TiTaMoSi6 (space group P2)
functional: SevenNet-l3i5 (machine-learned potential)
polycrystalline shear modulus in the Voigt-Reuss-Hill approximation: 64.18 GPa
Young's modulus (Voigt–Reuss–Hill average): 171.7 GPa
Poisson's ratio from the Hill-averaged bulk and shear moduli: 0.337
longitudinal wave velocity of the polycrystalline aggregate: 6.372 km s⁻¹
polycrystalline shear wave velocity: 3.158 km s⁻¹
Debye temperature derived from elastic moduli: 436.4 K